DFT results

When Sc2OsAu [Fm-3m, No. 225] is calculated with the RPA on the bulk modulus (on r2SCAN's orbitals), the RPA bulk modulus is 149.6 GPa.